First-principles data

Crystal & System & Theory & Remark & Result \\
\hline
a-InGaO (In:Ga = 1:5) & O atom (bonded to 3 In and 1 Ga; 2.68 Å from the defect) at interstitial H (charge -1; as H on metal; nearest metals Ga at 1.5 Å, In at 2.2 Å, Ga at 2.7 Å, Ga at 3.1 Å and Ga at 3.2 Å) & HSE06 on r2SCAN geometries & such values missed their lab check; a learned potential made the glass; usually not the lowest form at this charge & ¹⁷O C_Q 3.07 MHz \\
non-crystalline In–Ga–Zn oxide with [In]:[Ga]:[Zn] = 1:3:6 & O atom (bonded to 1 In and 3 Zn; 3.43 Å from the defect) at two interstitial H from a split H2 (charge 0; as one H on metal and a hydroxyl; the metals nearest to either H are Zn at 1.7 Å, Zn at 1.8 Å, Ga at 2.3 Å, Zn at 2.5 Å and In at 2.7 Å) & LAK on r2SCAN geometries & such values missed their lab check; a learned potential made the glass; the sign means little, as η is near 1 & ¹⁷O C_Q -1.57 MHz \\
amorphous In-Ga-Zn oxide (In:Ga:Zn = 1:2:1) & O atom (bonded to 3 In and 1 Ga; 3.51 Å from the defect) at interstitial H (charge -1; as a hydroxyl; nearest metals Zn at 2.5 Å, Ga at 2.5 Å, Ga at 2.6 Å, Zn at 2.9 Å and Ga at 3.1 Å) & HSE06 on r2SCAN geometries & such values missed their lab check; a learned potential made the glass; it may ionize in a larger cell; metals trap two of the electrons, and in HSE06 such forms are almost never as stable as charge +1; includes a lasting rearrangement of the glass & ¹⁷O C_Q 3.42 MHz \\
non-crystalline In–Ga–Zn oxide with [In]:[Ga]:[Zn] = 2:1:3 & O atom (bonded to 1 In and 3 Zn; 3.83 Å from the defect) at interstitial H (charge -1; as a hydroxyl; nearest metals Zn at 2.1 Å, Zn at 2.3 Å, Zn at 2.4 Å, In at 2.5 Å and In at 2.7 Å) & LAK on r2SCAN geometries & such values missed their lab check; a learned potential made the glass; the structure isn't a minimum in HSE06; metals trap two of the electrons, and in HSE06 such forms are almost never as stable as charge +1; includes a lasting rearrangement of the glass; the sign means little, as η is near 1 & ¹⁷O C_Q -1.51 MHz \\
a-InGaO (In:Ga = 1:1) & O atom (bonded to 2 In and 2 Ga at 1.92 to 2.39 Å), undefected host, quenched structure no. 8 & LAK on r2SCAN geometries & such values missed their lab check; a learned potential made the glass & ¹⁷O C_Q 2.63 MHz \\
a-GaZnO (Ga:Zn = 2:1) & O atom (bonded to 1 Ga and 2 Zn at 1.82 to 1.92 Å), undefected host, quenched structure no. 4 & LAK on r2SCAN geometries & such values missed their lab check; a learned potential made the glass; the sign means little, as η is near 1 & ¹⁷O C_Q -3.74 MHz \\
glassy In$_{2}$O$_{3}$ & O atom (bonded to 3 In; 3.55 Å from the defect) at interstitial H (charge +1; as a hydroxyl; nearest metals In at 2.6 Å, In at 2.7 Å, In at 3.1 Å, In at 3.3 Å and In at 3.4 Å) & HSE06 on r2SCAN geometries & such values missed their lab check; a learned potential made the glass; includes a lasting rearrangement of the glass & ¹⁷O C_Q 6.40 MHz \\
amorphous In-Ga-Zn oxide (In:Ga:Zn = 1:4:1) & O atom (bonded to 1 In, 1 Ga and 1 Zn; 3.40 Å from the defect) at an O vacancy (charge 0; the missing O was bonded to 1 In and 2 Ga; nearest metals Ga at 1.3 Å, In at 1.9 Å, Ga at 2.0 Å, Zn at 3.3 Å and Ga at 3.4 Å) & LAK on r2SCAN geometries & such values missed their lab check; a learned potential made the glass & ¹⁷O C_Q 4.86 MHz \\
reduced-density amorphous InGaZnO$_{4}$ (ρ = 5.24 g cm⁻³) & O atom (bonded to 3 In and 1 Zn; 2.74 Å from the defect) at an O vacancy with one H 2.5 Å away (charge -1; as H on metal; the missing O was bonded to 2 In and 2 Zn; the metals nearest to the vacant site are In at 1.7 Å, Zn at 1.8 Å, In at 2.1 Å, Zn at 2.3 Å and Ga at 3.4 Å) & r²SCAN & such values missed their lab check; a learned potential made the glass; it may ionize in a larger cell; metals trap two of the electrons, and in HSE06 such forms are almost never as stable as charge +1 & ¹⁷O C_Q 1.87 MHz; asymmetry η$_{Q}$ of the quadrupole coupling tensor 0.83 \\
glassy Ga$_{2}$O$_{3}$ & O atom (bonded to 3 Ga; 3.70 Å from the defect) at an O vacancy holding one H (charge -1; as H on metal; the missing O was bonded to 3 Ga; nearest metals Ga at 1.7 Å, Ga at 1.9 Å, Ga at 2.1 Å, Ga at 3.1 Å and Ga at 3.3 Å) & r²SCAN & such values missed their lab check; a learned potential made the glass; metals trap two of the electrons; includes a lasting rearrangement of the glass & ¹⁷O C_Q 6.59 MHz; asymmetry η$_{Q}$ of the quadrupole coupling tensor 0.15 \\
a-GaZnO (Ga:Zn = 5:1) & O atom (bonded to 2 Ga and 2 Zn; 2.81 Å from the defect) at an O vacancy (charge 0; the missing O was bonded to 3 Ga; nearest metals Ga at 1.5 Å, Ga at 1.6 Å, Ga at 2.3 Å, Ga at 3.4 Å and Ga at 3.4 Å) & r²SCAN & such values missed their lab check; a learned potential made the glass; the sign means little, as η is near 1 & ¹⁷O C_Q -1.82 MHz; asymmetry η$_{Q}$ of the quadrupole coupling tensor 0.90 \\
amorphous In-Ga-Zn oxide (In:Ga:Zn = 3:2:1) & O atom (bonded to 1 In and 2 Ga; 2.92 Å from the defect) at an O vacancy (charge +2; the missing O was bonded to 1 In, 2 Ga and 1 Zn; nearest metals In at 2.3 Å, Ga at 2.3 Å, Ga at 2.4 Å, Zn at 2.9 Å and Ga at 3.0 Å) & r²SCAN & such values missed their lab check; a learned potential made the glass; the sign means little, as η is near 1 & ¹⁷O C_Q -3.78 MHz; asymmetry η$_{Q}$ of the quadrupole coupling tensor 1 \\
a-InZnO (In:Zn = 5:1) & O atom (bonded to 2 In and 2 Zn; 2.91 Å from the defect) at an O vacancy holding two H (charge +2; as one H on metal and a hydroxyl; the missing O was bonded to 3 In; nearest metals In at 2.0 Å, In at 2.1 Å, In at 2.3 Å, Zn at 3.4 Å and In at 3.6 Å) & r²SCAN & such values missed their lab check; a learned potential made the glass & ¹⁷O C_Q 2.74 MHz; asymmetry η$_{Q}$ of the quadrupole coupling tensor 0.80 \\
non-crystalline In–Ga–Zn oxide with [In]:[Ga]:[Zn] = 2:1:1 & O atom (bonded to 2 In, 1 Ga and 1 Zn; 2.57 Å from the defect) at an O vacancy holding one H (charge -1; as H on metal; the missing O was bonded to 1 In, 1 Ga and 1 Zn; nearest metals Ga at 1.5 Å, In at 1.9 Å, Zn at 2.4 Å, Ga at 3.4 Å and Ga at 3.6 Å) & HSE06 on r2SCAN geometries & such values missed their lab check; a learned potential made the glass; it may ionize in a larger cell; metals trap two of the electrons, and in HSE06 such forms are almost never as stable as charge +1 & ¹⁷O C_Q -2.51 MHz \\
non-crystalline In–Ga–Zn oxide with [In]:[Ga]:[Zn] = 5:1:6 & O atom (bonded to 2 In, 1 Ga and 1 Zn; 3.25 Å from the defect) at an O vacancy (charge 0; the missing O was bonded to 1 In and 3 Zn; nearest metals In at 1.8 Å, Zn at 1.9 Å, Zn at 2.1 Å, Zn at 2.7 Å and Zn at 3.7 Å) & HSE06 on r2SCAN geometries & such values missed their lab check; a learned potential made the glass & ¹⁷O C_Q 2.74 MHz \\
amorphous In-Ga-Zn oxide (In:Ga:Zn = 4:1:1) & O atom (bonded to 3 In and 1 Zn at 2.00 to 2.18 Å), defect-free, quenched sample 5 & LAK on r2SCAN geometries & such values missed their lab check; a learned potential made the glass & ¹⁷O C_Q 1.41 MHz \\
a-InGaO (In:Ga = 1:2) & O atom (bonded to 1 In and 2 Ga; 3.38 Å from the defect) at interstitial H (charge +1; as a hydroxyl; nearest metals Ga at 2.4 Å, In at 2.6 Å, Ga at 3.1 Å, Ga at 3.2 Å and In at 3.2 Å) & LAK on r2SCAN geometries & such values missed their lab check; a learned potential made the glass; includes a lasting rearrangement of the glass & ¹⁷O C_Q 5.19 MHz \\
non-crystalline In–Ga–Zn oxide with [In]:[Ga]:[Zn] = 3:1:1 & O atom (neighbours Ga at 1.81 Å (which has 4 O), Zn at 1.99 Å (4 O), In at 2.17 Å (5 O); 2.47 Å from the defect) at an O vacancy (charge +2; the missing O was bonded to 2 In, 1 Ga and 1 Zn; nearest metals Zn at 2.3 Å, In at 2.5 Å, In at 2.7 Å, Ga at 2.9 Å and In at 3.1 Å) & HSE06 on r2SCAN geometries & such values missed their lab check; a learned potential made the glass & ¹⁷O C_Q -4.19 MHz; asymmetry η$_{Q}$ of the quadrupole coupling tensor 0.75 \\
amorphous In-Ga oxide (In:Ga = 2:1) & O atom (bonded to 3 In; 3.23 Å from the defect) at an O vacancy with one H 2.6 Å away (charge -1; as H on metal; the missing O was bonded to 3 In and 1 Ga; the metals nearest to the vacant site are In at 1.7 Å, Ga at 2.2 Å, In at 2.2 Å, Ga at 2.5 Å and Ga at 3.5 Å) & r²SCAN & such values missed their lab check; a learned potential made the glass; metals trap two of the electrons, and in HSE06 such forms are almost never as stable as charge +1 & ¹⁷O C_Q 5.00 MHz; asymmetry η$_{Q}$ of the quadrupole coupling tensor 0.38 \\
a-GaZnO (Ga:Zn = 1:2) & O atom (bonded to 1 Ga and 3 Zn at 1.87 to 2.06 Å) (the higher in coupling of 2 such), undefected host, quenched structure no. 6 & r2SCAN with semicore states & such values missed their lab check; a learned potential made the glass & ¹⁷O C_Q 3.09 MHz \\
non-crystalline In–Ga–Zn oxide with [In]:[Ga]:[Zn] = 2:3:1 & O atom (bonded to 1 In, 2 Ga and 1 Zn at 1.95 to 2.21 Å), undefected host, quenched structure no. 8 & LAK on r2SCAN geometries & such values missed their lab check; a learned potential made the glass & ¹⁷O C_Q -2.74 MHz \\
a-InZnO (In:Zn = 2:1) & O atom (bonded to 2 In and 2 Zn; 3.16 Å from the defect) at interstitial H (charge -1; as H on metal; nearest metals Zn at 1.7 Å, In at 1.9 Å, Zn at 2.8 Å, Zn at 3.0 Å and Zn at 3.4 Å) & LAK on r2SCAN geometries & such values missed their lab check; a learned potential made the glass; usually not the lowest form at this charge; includes a lasting rearrangement of the glass & ¹⁷O C_Q -1.89 MHz \\
non-crystalline In–Ga–Zn oxide with [In]:[Ga]:[Zn] = 4:2:3 & O atom (neighbours Zn at 1.96 Å (which has 3 O), Zn at 2.00 Å (4 O), In at 2.16 Å (5 O), In at 2.20 Å (4 O); 2.58 Å from the defect) at an O vacancy (charge 0; the missing O was bonded to 2 In and 1 Zn; nearest metals In at 1.8 Å, Zn at 2.0 Å, In at 2.1 Å, In at 3.5 Å and Ga at 3.5 Å) & HSE06 on r2SCAN geometries & such values missed their lab check; a learned potential made the glass & ¹⁷O C_Q -2.22 MHz; asymmetry η$_{Q}$ of the quadrupole coupling tensor 0.80 \\
a-InZnO (In:Zn = 1:2) & O atom (bonded to 2 In and 1 Zn; 3.85 Å from the defect) at an O vacancy holding one H (charge +1; as H on metal; the missing O was bonded to 1 In and 3 Zn; nearest metals Zn at 1.7 Å, In at 1.9 Å, Zn at 2.2 Å, Zn at 2.7 Å and In at 3.3 Å) & HSE06 on r2SCAN geometries & such values missed their lab check; a learned potential made the glass & ¹⁷O C_Q 4.92 MHz \\
a-InZnO (In:Zn = 1:5) & O atom (bonded to 4 Zn; 3.12 Å from the defect) at interstitial H (charge +1; as a hydroxyl; nearest metals Zn at 2.3 Å, Zn at 2.4 Å, Zn at 2.6 Å, Zn at 2.7 Å and Zn at 2.8 Å) & HSE06 on r2SCAN geometries & such values missed their lab check; a learned potential made the glass; includes a lasting rearrangement of the glass & ¹⁷O C_Q 2.70 MHz \\
a-GaZnO (Ga:Zn = 1:1) & O atom (bonded to 2 Ga and 1 Zn; 2.62 Å from the defect) at interstitial H (charge -1; as H on metal; nearest metals Ga at 1.5 Å, Zn at 2.8 Å, Zn at 2.9 Å, Ga at 3.1 Å and Ga at 3.2 Å) & LAK on r2SCAN geometries & such values missed their lab check; a learned potential made the glass; usually not the lowest form at this charge & ¹⁷O C_Q 4.82 MHz \\
non-crystalline In–Ga–Zn oxide with [In]:[Ga]:[Zn] = 2:1:2 & O atom (bonded to 2 In and 1 Zn at 2.01 to 2.10 Å), undefected host, quenched structure no. 6 & r2SCAN with semicore states & such values missed their lab check; a learned potential made the glass; the sign means little, as η is near 1 & ¹⁷O C_Q -4.36 MHz \\
amorphous In-Ga oxide (In:Ga = 3:1) & O atom (bonded to 4 In at 2.14 to 2.33 Å), defect-free, quenched sample 8 & LAK on r2SCAN geometries & such values missed their lab check; a learned potential made the glass & ¹⁷O C_Q 1.12 MHz \\
amorphous In-Ga-Zn oxide (In:Ga:Zn = 3:1:2) & O atom (neighbours In at 2.06 Å (which has 6 O), Zn at 2.12 Å (5 O), Zn at 2.17 Å (5 O), In at 2.19 Å (4 O); H at 2.17 Å; 2.17 Å from the defect) at an O vacancy with one H 2.3 Å away (charge -1; as H on metal; the missing O was bonded to 3 In and 1 Ga; the metals nearest to the vacant site are Ga at 1.8 Å, In at 2.1 Å, In at 2.3 Å, In at 2.7 Å and Zn at 3.0 Å) & r²SCAN & such values missed their lab check; a learned potential made the glass; the structure isn't a minimum in HSE06; it may ionize in a larger cell; metals trap two of the electrons, and in HSE06 such forms are almost never as stable as charge +1; the sign means little, as η is near 1 & ¹⁷O C_Q -2.93 MHz; asymmetry η$_{Q}$ of the quadrupole coupling tensor 0.99 \\
a-InZnO (In:Zn = 1:3) & O atom (bonded to 1 In and 3 Zn; 3.14 Å from the defect) at an O vacancy with one H 3.2 Å away (charge -1; as H on metal; the missing O was bonded to 4 Zn; the metals nearest to the vacant site are Zn at 1.5 Å, Zn at 1.6 Å, Zn at 2.0 Å, Zn at 2.7 Å and Zn at 3.2 Å) & LAK on r2SCAN geometries & such values missed their lab check; a learned potential made the glass; it may ionize in a larger cell; metals trap two of the electrons, and in HSE06 such forms are almost never as stable as charge +1 & ¹⁷O C_Q 1.63 MHz \\
amorphous In-Ga-Zn oxide (In:Ga:Zn = 1:1:2) & O atom (bonded to 2 Ga and 1 Zn; 3.74 Å from the defect) at interstitial H (charge -1; as H on metal; nearest metals Ga at 1.6 Å, In at 2.2 Å, Zn at 2.6 Å, Zn at 2.7 Å and Ga at 3.6 Å) & LAK on r2SCAN geometries & such values missed their lab check; a learned potential made the glass; usually not the lowest form at this charge; includes a lasting rearrangement of the glass & ¹⁷O C_Q 3.85 MHz \\
a-GaZnO (Ga:Zn = 1:5) & O atom (bonded to 4 Zn; 2.21 Å from the defect) at interstitial H (charge +1; as a hydroxyl; nearest metals Zn at 2.4 Å, Zn at 2.4 Å, Zn at 2.5 Å, Zn at 2.6 Å and Zn at 2.8 Å) & LAK on r2SCAN geometries & such values missed their lab check; a learned potential made the glass; includes a lasting rearrangement of the glass & ¹⁷O C_Q 2.96 MHz \\